crystal & symmetry & case & method & conduction-band effective mass [mₑ] \\
\hline
LaYGa$_{2}$O$_{6}$ & R32, no. 155 & at 15 GPa & LDA & 0.56 \\
CaH$_{2}$O$_{2}$ & - & free-standing 2D crystal & r²SCAN & 0.76 \\